Calculations on a neutral vacancy on the Zr sublattice (VZr) (14-fold site) in Zr$_6$IrTe$_2$ (P31m, #157) (27-atom cell) with r2SCAN meta-GGA yield a N(E) within ~0.4 eV of E$_F$ of 0.704 states/eV per atom.